Compound  Symmetry  System  Functional  Strain component in the direction normal to (001) [%]
anatase TiO$_2$  I4$_1$/amd, No. 141  +1% biaxial strain in the (001) plane  PBEsol  -1.462